[r2SCAN] substitutional N on an O site near the amorphous SiO₂/amorphous InGaZnO₄ interface, distance to interface 1 = 3.0 Å, in a-InGaZnO₄, nearest neighbors 1 × Ga, 1 × In, 2 × Zn (remark: one site in one model; a metastable level in HSE06; the glass itself may hold the carrier; not converged with the cell's size; the same calculation in HSE06 missed its lab check): Et − Ev (0/-1), a-InGaZnO₄ = 1.04 eV